| Formula | Space group | Case | Functional | Result |
|---|---|---|---|---|
| CTe2 | Pnma | - | rVV10 | computed smallest direct gap 0.728 eV |
| Hf4FeCu3 | Pmmm | - | PBEsol | longest distance from Cu to its first shell of neighbours 3.217 Å |
| Ir3PtCu2 | P4mm, no. 99 | - | PBEsol | density of states within about 0.2 eV of the Fermi level 1.000 states/eV per atom |
| ordered Hf0.5Zr0.5CuGa | P-6m2, no. 187 | -1% uniaxial deformation along [0001] | PBEsol | density of states within about 0.4 eV of the Fermi level 0.665 states/eV per atom; energy relative to the unstrained cell 0.337 meV/atom; uniaxial stress, positive in tension -0.806 GPa |
| LiTiPb2O6 | I4/m | - | LDA+U | density of states within about 0.2 eV of the Fermi level 0.314 states/eV per atom |
| SrPtO3 | P6322 | - | r2SCAN+D3(BJ) | formation energy -1.72 eV per atom |
| C10Br8N2 | P21/c, no. 14 | - | SevenNet-0+D3(BJ) (machine-learned potential) | formation energy 0.30 eV per atom |
| BaLaFeSnO6 | Pc, no. 7 | magnetic moments reversed on every other (001) plane | HSE06 | magnetic moment 0.00 μB per atom |